Computed values

We ran MACE-MPA-0 (machine-learned potential) on FePdCu2 [P4mm] (+2% uniaxial strain along [100]) and found that its lowest zone-center optical phonon frequency (negative if imaginary) is 107.4 cm⁻¹.